DFT results

the (010) ordered Ge₀.₇₅Si₀.₂₅ surface (space group Pmc2₁, orthorhombic) (13.7-Å-thick slab passivated with hydrogen) was studied in HSE12, where its calculated E_g (direct) equals 1.552 eV.
Within HISS, the (001) calcium diselenite surface (space group C2/c, monoclinic) (t_film = 8.0 Å) is found to have a calculated E_g (direct) of 5.874 eV.
The (100) surface of PtSnS (space group Pca21) (6.1 Å film) was studied in PBEsol, where its calculated E_g (direct) equals 1.240 eV.
the (010) Ca₂CdSb₂ surface (space group Pnma, orthorhombic) (t_film = 9.2 Å) was studied in HSE03, where its calculated E_g (direct) equals 0.992 eV.